Calculated properties

compound & symmetry & method & result & measured \\
\hline
α-caesium perrhenate & I4_1/amd & r2SCAN & ρ_calc 4.94 g/cm3; decomposition energy ΔE_d (compound minus competing phases) 10 meV per atom; atomisation energy per atom 5.31 eV/atom & CsReO4 (orthorhombic H0_4, Pnma): density 4.99 g/cm³ \\
CaRh6Sn4 & P-6m2 & r²SCAN+rVV10 & ρ_calc 9.50 g/cm3; decomposition energy ΔE_d (compound minus competing phases) 0 meV per atom; atomisation energy per atom 5.16 eV/atom; N(E_F) 0.36 per eV per atom & - \\
Rb2ZnCl4 & Pnma & r2SCAN & ρ_calc 2.93 g/cm3; decomposition energy ΔE_d (compound minus competing phases) -16 meV per atom; atomisation energy per atom 3.11 eV/atom & - \\
NiIn4Sn4 & Cmmm & r²SCAN+rVV10 & ρ_calc 7.45 g/cm3; decomposition energy ΔE_d (compound minus competing phases) 99 meV per atom; atomisation energy per atom 3.24 eV/atom; N(E_F) 0.48 per eV per atom & - \\
Sc3AsTe3 & I4_132 & HSE06 & ρ_calc 5.25 g/cm3; decomposition energy ΔE_d (compound minus competing phases) 23 meV per atom & - \\
Ba3Zn2Sb4 & C2/m & r2SCAN & ρ_calc 5.63 g/cm3; decomposition energy ΔE_d (compound minus competing phases) 10 meV per atom; atomisation energy per atom 3.07 eV/atom; N(E_F) 0.10 per eV per atom & - \\
Ti4CuGa3Ge2 & P2/m & r2SCAN & ρ_calc 6.69 g/cm3; decomposition energy ΔE_d (compound minus competing phases) 121 meV per atom; atomisation energy per atom 4.33 eV/atom; N(E_F) 0.52 per eV per atom & - \\
Ti6ON5 & C2/m & r2SCAN & ρ_calc 5.41 g/cm3; decomposition energy ΔE_d (compound minus competing phases) 3 meV per atom; atomisation energy per atom 6.65 eV/atom; N(E_F) 0.49 per eV per atom & - \\